Calculated properties

## conversion of surface-bound RuCl₄ and AlH₂ into surface-bound AlH₂Cl and RuCl₃ on Ru(0001)
RPBE//rev-vdW-DF2 results
remark: this method puts whole depositions too far uphill
reaction energy (each species adsorbed separately): -0.75 eV

## cyclo[CH₂CH₂CH₂CHCH]_ads → cyclo[CH₂CH₂CHCHCH]_ads + H_ads at the rhodium (111) surface
optB88-vdW//rev-vdW-DF2 results
remark: not checked against measurements
reaction energy (each species adsorbed separately): -0.15 eV